First-principles data

Task: estimate the SevenNet-l3i5+D3(BJ) (machine-learned potential) result for trigonal HfP2O6F2 (P-3m1, no. 164).
Answer: mean atomic volume 14.1 A^3/atom

Q: What does HSE06 give for a neutral As vacancy (V_As) (site 4 of 4) in rhombohedral InAl5As6 (R3, no. 146) (periodic cell with 24 atoms)?
A: The theoretical occupied-unoccupied gap is 0.000 eV and the max. atomic spin moment ms is 0.071 μB.

Q: What does PBEsol give for a neutral Zr vacancy (V_Zr) (15-fold site) in monoclinic Zr10NiSnSb4 (C2, no. 5) (periodic cell with 32 atoms)?
A: The electronic density of states near the Fermi level (within about 0.4 eV) is 0.916 states/eV per atom.

Q: What does TASK give for substitutional S on the N site (S_N) (site 3 of 7) in rhombohedral Y2Sc3In2N7 (R3m, no. 160) (1/21 substitution)?
A: The theoretical widest band gap in the vicinity of the Fermi level is 1.486 eV and the theoretical occupied-unoccupied gap is 0.000 eV.

Task: estimate the r²SCAN result for Mn substituting for Ir (10-fold site) in ZrIrSn (P-62c) (1 in 12).
Answer: a 7.351 Å, lattice constant c 7.350 Å, mean distance between the dopant and its 10 nearest neighbours 2.843 Å and per-atom volume change ΔV/V0 -0.535 %

Task: estimate the mTASK result for tetragonal Rb2PdI6 (I4/m, no. 87) (remark: doubtful).
Answer: effective mass of electrons 0.61 m0

Q: What does PBEsol give for Se substituting for S in a sheet of YZnPS (1 in 8)?
A: The theoretical widest band gap in the vicinity of the Fermi level is 1.025 eV and the theoretical occupied-unoccupied gap is 1.025 eV.

Task: estimate the HSE06 result for the (11-20) facet of rhombohedral BiGaO3 (R-3, no. 148) (5.2-Å-thick slab).
Answer: theoretical minimum vertical band gap 4.784 eV

Q: What does PBEsol give for the (010) facet of monoclinic InAu2SnBi (C2/m, no. 12) (4.4-Å-thick slab) (remark: doubtful)?
A: The electronic density of states near the Fermi level (within about 0.2 eV) is 0.418 states/eV per atom.

Q: What does PBEsol give for orthorhombic FeSeO4 (Pmn21, no. 31) (remark: not the ground state)?
A: The lowest zone-center optical phonon frequency (negative if imaginary) is 82.19 cm^-1.

Q: What does vdW-DF-cx give for the (110) facet of cubic MgPtAs (F-43m, no. 216) (10.7-Å-thick slab) (remark: doubtful: it includes the strain energy of another functional's geometry)?
A: The γ_surf is 1.08 J m⁻².

Task: estimate the HSE06 result for the (100) facet of orthorhombic Cu2SiSe3 (Imm2, no. 44) (11.7-Å-thick slab).
Answer: VBM depth below vacuum 5.72 eV